DFT results

HSE06 predicts that polar orthorhombic (Pca21) ZrO2 with Y on 12.5% of the cation sites and F on 6.25% of the anion sites (zero stress, one Zr28Y4O60F4 special quasirandom structure (SQS)) (remark: not checked against measurements) has a theoretical band-gap energy (counting any defect levels) of 5.56 eV. HSE06 on r²SCAN+rVV10 geometries gives perovskite-type SrTiO3 ((110) film at -3% biaxial strain, space group Imm2) (remark: not checked against measurements) a theoretical band-gap energy of 3.52 eV. HSE06 on r²SCAN+rVV10 geometries predicts that Zn and Ti co-doped wurtzite AlN (16.7% and 16.7% of cation sites, respectively) (zero pressure, single Al32Zn8Ti8N48 SQS realization, uniform (no nucleation or domain walls) switching through the layered hexagonal structure) has a theoretical band-gap energy (at the transition state) of 1.35 eV. HSE06 on r²SCAN+rVV10 geometries gives a 4-layer stack of InSe in AbbA BccB CbbC BccB stacking (sites labeled bottom to top, uppercase for anions and lowercase for cations) (remark: not checked against measurements) a theoretical band-gap energy of 1.53 eV. HSE06 predicts that Hf0.5Zr0.5O2:Cr (12.5 cat%) in the monoclinic P21/c phase with compensating V_O on 3.12% of sites (zero stress, one Hf14Zr14Cr4O62 special quasirandom structure (SQS)) (remark: not checked against measurements) has a theoretical band-gap energy (counting any defect levels) of 3.81 eV. HSE06 on r²SCAN+rVV10 geometries gives Hf0.5Zr0.5O2:Bi (18.8 cat%) in the monoclinic P21/c phase with compensating V_O on 4.69% of sites (zero stress, one Hf13Zr13Bi6O61 special quasirandom structure (SQS)) (remark: not checked against measurements) a theoretical band-gap energy (counting any defect levels) of 3.48 eV. DD-PBE0 on r²SCAN+rVV10 geometries gives anatase TiO2 with 2 Er for Ti and 1 O vacancy in 16 formula units (lowest arrangement found, stress-free, space group P1) (remark: not checked against measurements; the anatase cell is probably only metastable; 4f levels left out) a theoretical band-gap energy of 3.81 eV. LDA gives AlN:Zn,Ti (8.33 and 8.33 cat%, respectively), layered hexagonal structure with the layers fixed flat (zero stress, one Al40Zn4Ti4N48 special quasirandom structure (SQS)) (remark: the same calculation in HSE06 missed its lab check) a theoretical band-gap energy (counting any defect levels) of 1.34 eV.